First-principles data

Mo(110), with half a layer of O in threefold hollows (2×1), surface O atom (bonded to 3 Mo, and to Mo of the adsorbate; 0.1 Å above the adsorbate-free surface's top heavy atom) beside the adsorbed product of the step MoO2Cl2 → MoO2Cl* + Cl*, coverage 0.89 per nm²; r²SCAN+rVV10 (remark: the product may have lower forms); distance from O to its nearest bonded Mo neighbour 2.05 angstrom; length of the longest oxygen–molybdenum bond 2.18 angstrom; length of the O-Mo bond to the adsorbed species 2.05 angstrom